With TM, we obtain for AgAu2InBi2 (P-4m2) a theoretical band gap of 0.00 eV.
Calculations on ordered MgSe0.5S0.5 (P-4m2, tetragonal) (uniaxial strain ∥ [100]: -3%) with hybrid DFT (HSE06) yield an electron effective mass of 0.25 m_e.
Calculations on FeCu2GeSe4 (Pmn2_1, orthorhombic) with DFT (r2SCAN) (remark: not the ground state) yield a volume of 21.7 Å³/atom.
Calculations on Cd5ZnS3Se3 (P3m1) (-1.5% biaxial strain in the (10-10) plane) with AM05 yield a hole mass (harmonic mean over directions) of 0.290 m_e.
Calculations on SrGe2Te3 (P-3m1, trigonal) with DFT (PBEsol) yield an elastic Debye temperature of 251.7 K.
With hybrid DFT (HSE06), we obtain for HgCu5 (P4/mmm) (remark: doubtful: it includes the strain energy of another functional's geometry) a formation energy of 0.06 eV/atom.
Calculations on Zn4InGaO7 (P63/mmc) with hybrid DFT (HSE06) yield a theoretical smallest direct gap of 2.752 eV.
Calculations on BiCd2AcO6 (R3, rhombohedral) (-2.4% (0001) biaxial strain) with HSEsol yield a theoretical band gap of 2.25 eV.